1. tetragonal SrScP (P4/nmm), (100) facet, d_slab = 16.6 Å: DFT-PBEsol surface energy 0.88 J m⁻²
2. Cd3ZnSe2Te2 (R3m), neutral Cd vacancy (next to 3 Se and 1 Te), 32-atom cell: mBEEF calculated max. energy gap near E_F 1.282 eV, calculated HOMO-LUMO gap 0.000 eV
3. tetragonal CrPt6Ni (P4/mmm), neutral V_Pt (next to 4 Ni and 8 Pt), periodic cell with 32 atoms: MS-B86bl DOS within ~0.4 eV of E_F 1.177 states/eV per atom, spin polarisation near the Fermi level 5.00 %, net μ_spin per cell 15.16 μB, largest local magnetic moment (spin contribution) 2.781 μB
4. tetragonal UPS (P4/nmm), neutral V_P, pure-element reservoirs, 24-atom supercell: DFT (LDA) (remark: doubtful: it includes the strain energy of another functional's geometry) defect formation enthalpy ΔH_f 1.95 eV
5. cubic LaScZn4 (F-43m), neutral Sc_La, pure-element reservoirs, 24-atom supercell: r²SCAN+SOC defect formation enthalpy ΔH_f -0.04 eV
6. orthorhombic TiAl2 (Pmmn), (010) facet, d_slab = 3.7 Å: DFT-r2SCAN surface energy 1.64 J m⁻²
7. monoclinic Rb2ZrCl4Br2 (C2/m): DFT-PBEsol volume 30.6 Å^3/atom
8. tetragonal Y5CuGa4 (P4/mmm), (101) facet, d_slab = 13.7 Å: DFT (LDA) (remark: doubtful: it includes the strain energy of another functional's geometry) surface energy 1.48 J m⁻²
9. tetragonal Pt8Cu (I4/mmm), neutral V_Pt (next to 2 Cu and 10 Pt), in the platinum-rich limit, using a cell of 27 atoms: PET-MAD-S 1.6 (machine-learned potential) defect formation enthalpy ΔH_f 0.77 eV
10. orthorhombic Ga2BN3 (Imm2), (100) facet, d_slab = 8.8 Å: vdW-DF2 E_vac − E_VBM 5.67 eV
11. monoclinic CdAl4SbAs3Se (Pm): DD-r²SCANH calculated energy band gap 1.77 eV
12. FeNb2O6 (C2/m), (001) surface, 6.0 Å film: DFT-PBEsol largest local magnetic moment (spin contribution) 3.291 μB
13. hexagonal HfAu2Al (P63/mmc), (10-10) facet, d_slab = 7.6 Å: WC vacuum work function 4.32 eV
14. Mg2PdAu8 (C2/m), (001) surface, 6.2 Å film: DFT-r2SCAN surface energy 1.12 J m⁻²
15. rhombohedral Ba2AuO2Br (R-3m), neutral Au_Br, periodic cell with 24 atoms: DFT-PBEsol calculated max. energy gap near E_F 2.188 eV, calculated HOMO-LUMO gap 2.188 eV
16. orthorhombic Pd3Se (Cmcm), (100) facet, d_slab = 7.7 Å: HISS calculated energy band gap 0.00 eV